Simulation summary

When Au1 Rb1 S1 (Cmcm) (temperature: 300, bands: hse06, carriers: holes, doping: 19) is calculated with strained cells' levels (r2SCAN, without spin-orbit coupling), the DP constant for holes is 0.9 eV.